Computed values

the gas-phase dissociation HfCp2Br → HfCpBr + Cp was studied in PBE0-D3(BJ)//ωB97X-D3(BJ) (remark: not checked against measurements; a ground state's spin is unsure), where its ΔE_diss(0 K) equals 4.58 eV.
the gas-phase dissociation WOF4(AsH3) → WF4(AsH3) + O was studied in ωB97M-V//ωB97X-D3(BJ) (remark: not checked against measurements), where its ΔE_diss(0 K) equals 6.96 eV.
the gas-phase dissociation Ru(C4H6)(CO)3 → Ru(CO)3 + 1,3-C4H6 (ligand: butadiene) was studied in PBE0-D3(BJ)//ωB97X-D3(BJ) (remark: not checked against measurements), where its ΔE_diss(0 K) equals 2.75 eV.
Within PBE0-D3(BJ)//ωB97X-D3(BJ), the gas-phase dissociation W(CO)5(PH3) → W(CO)5 + PH3 (remark: not checked against measurements) is found to have a ΔE_diss(0 K) of 1.74 eV.
GaClBr₂ → GaClBr + Br (gas phase) was studied in CCSD(T)//ωB97X-D3(BJ) (remark: not checked against measurements), where its ΔE_diss(0 K) equals 3.54 eV.
TiI₃ → TiI₂ + I (gas phase) was studied in PBE0-D3(BJ)//ωB97X-D3(BJ) (remark: not checked against measurements), where its ΔE_diss(0 K) equals 2.91 eV.
the loss of NCO from SbH₂(NCO) to give SbH₂ in the gas phase was studied in ωB97M-V//ωB97X-D3(BJ) (remark: not checked against measurements), where its ΔE_diss(0 K) equals 3.13 eV.
Within B2GP-PLYP-D3(BJ)//ωB97X-D3(BJ), the loss of AsH₃ from AlH(AsH₃) to give AlH in the gas phase (remark: not checked against measurements; the neutral has a lower form) is found to have a ΔE_diss(0 K) of 0.20 eV.
Within ωB97M-V//ωB97X-D3(BJ), the gas-phase dissociation In(acac) → In + acac (acac: acetylacetonato) (remark: not checked against measurements) is found to have a ΔE_diss(0 K) of 3.84 eV.
Within PBE0-D3(BJ)//ωB97X-D3(BJ), NbF₂Cl₂ → NbFCl₂ + F (gas phase) (remark: not checked against measurements) is found to have a ΔE_diss(0 K) of 5.47 eV.
the gas-phase dissociation Bi(OMe)3 → Bi(OMe)2 + OCH3 was studied in PBE0-D3(BJ)//ωB97X-D3(BJ) (remark: not checked against measurements), where its ΔE_diss(0 K) equals 2.61 eV.
Within PBE0-D3(BJ)//ωB97X-D3(BJ), the gas-phase dissociation CuCp(CNMe) → Cu(CNMe) + Cp (CNMe: methyl isocyanide) (remark: not checked against measurements) is found to have a ΔE_diss(0 K) of 3.66 eV.